First-principles data

TASK run on NbWS₂Se₂ (space group No. 156), substitutional I on the Se site (ISe) (site 3 of 4), substitution level 1/16 (remark: doubtful: the cells may differ in a second way, such as a distortion that only some of them made, so their differences needn't come from the stated change) finished: density of states within about 0.4 eV of the Fermi level = 0.291 states/eV per atom
r2SCAN run on Ca₃Ir₂B(100) (space group No. 15), film thickness 13.4 Å finished: density of states within about 0.2 eV of the Fermi level = 0.455 states/eV per atom
r2SCAN run on Mg₄In₄Sn(001) (space group No. 139), film thickness 8.8 Å finished: mean distance to the nearest neighbour = 2.972 Å, distance between the film's outermost nuclei = 6.875 Å, shortest distance between two atoms = 2.888 Å
r²SCAN+SOC run on PtCu₆Zn (space group No. 123), substitutional Sn on the Zn site (SnZn), substitution level 1/4 finished: density of states within about 0.4 eV of the Fermi level = 0.286 states/eV per atom
r2SCAN run on ScBiSb₂Se₆, neutral missing Sb atom (VSb) (6-fold site) in a sheet, 20-site supercell (remark: doubtful) finished: work function = 6.0 eV
HSE12s run on indium(II) sulfide, substitutional Sn on the In site (SnIn) in a sheet, substitution level 1/18 finished: calculated widest gap near the Fermi level = 1.844 eV, largest spin moment on one atom = 0.123 μB
r2SCAN run on K₂LiScCl₆(100) (space group No. 87), film thickness 3.4 Å finished: ionization energy = 6.7 eV
r²SCAN+SOC run on SnSi3C (space group Imm2) finished: volume = 18 Å³ per atom
r2SCAN run on Ta₂WCN₂ (space group No. 156), neutral missing N atom (VN) (next to 3 Ta and 3 W), 24-site supercell finished: density of states within about 0.4 eV of the Fermi level = 0.281 states/eV per atom
r²SCAN+D3(BJ) run on ordered Hf₀.₅Zr₀.₅S₁.₂₅Te₀.₇₅ (space group No. 6) finished: formation energy = -1.5 eV per atom
PBEsol run on cadmoselite (cadmium(II) selenide), substitutional Pd on the Cd site (PdCd), substitution level 1/18 finished: net spin moment of the cell = 2 μB, largest spin moment on one atom = 0.729 μB
PBEsol run on Fe11Si5 (space group Pm-3m), Li substituting for Fe (next to 8 Fe), 1 in 22 finished: density of states within about 0.4 eV of the Fermi level = 0.745 states/eV per atom, spin polarisation near the Fermi level = 33.06 %, net spin moment of the cell = 17.18 μB, largest spin moment on one atom = 2.463 μB
PBEsol run on gold dialuminide, slab cut parallel to the (311) plane, thickness ≈ 13 Å, In substituted for the outermost Al finished: work function = 4.5 eV
r²SCAN+rVV10 run on BaV₂P₂ (space group No. 139) finished: density of states within about 0.4 eV of the Fermi level = 0.629 states/eV per atom
PBEsol run on Ca₅Bi₃O₁₂ (space group No. 189), neutral missing Ca atom (VCa) (9-fold site), 40-site supercell finished: density of states within about 0.4 eV of the Fermi level = 0.031 states/eV per atom
r2SCAN run on ordered Ni₄Zn₂.₅Hg₀.₅Ge (space group No. 65) finished: reflectance at 589 nm = 52.55 %, refractive index at 589 nm = 2.079, extinction coefficient at 589 nm = 2.836, refractive index at 193 nm = 1.396, extinction coefficient at 193 nm = 2.357
HSE06 run on CrNiP (space group No. 189) finished: density of states within about 0.4 eV of the Fermi level = 0.172 states/eV per atom, spin polarisation near the Fermi level = 24.99 %, largest spin moment on one atom = 3.305 μB
PET-OMat-S (machine-learned potential) run on Cr₃CN (space group No. 63) finished: bulk modulus = 300 GPa
r2SCAN run on MgZr₃(101̄0) (space group No. 166), film thickness 9.1 Å finished: work function = 3.6 eV
r2SCAN run on V₂GaC (space group No. 194), substitutional Ag on the Ga site (Ag_Ga), substitution level 1/8 finished: lattice constant a = 2.920 Å, lattice constant c = 12.90 Å, mean distance from the doped site to its 12 nearest neighbours = 2.841 Å, change in volume per atom = 1.078 %
r2SCAN run on Cu3Au-type Ni₃Sn, substitutional Ag on the Sn site (AgSn), substitution level 1/8 finished: substitution energy = 2.1 eV
HSE06 run on TiPdNiAl (space group No. 216) finished: density of states within about 0.2 eV of the Fermi level = 0.626 states/eV per atom, mean Fermi velocity = 4.216 10⁵ m/s
rev-vdW-DF2 run on Ta₂CN (space group No. 36) finished: density of states within about 0.4 eV of the Fermi level = 0.510 states/eV per atom
HSE06 run on KIrS₂ (space group No. 166), neutral S self-interstitial (Sᵢ), 28-site supercell finished: calculated widest gap near the Fermi level = 2.424 eV, calculated gap between filled and empty levels = 2.424 eV